First-principles data

We ran PBEsol on HSE06 geometries on the fluorine-gallium pair (F_O–Ga_Sn) in cassiterite (O2Sn) (charge +1, spin 1/2, about Cs symmetry, nucleus: Sn with 6 O at 2.02 to 2.21 Å, 2.21 Å from the atom with the most spin) (remark: the isotropic part lacks core polarization) and found that its Fermi contact term of the ¹¹⁹Sn hyperfine interaction is 143 MHz and its ¹¹⁹Sn dipolar hyperfine coupling T (A∥ = a_iso + 2T) is 4.11 MHz.